Computed values

GeSi₃C₃Sn (P3m1)
functional: AM05
remark: doubtful: it includes the strain energy of another functional's geometry
formation energy: 0.37 eV/atom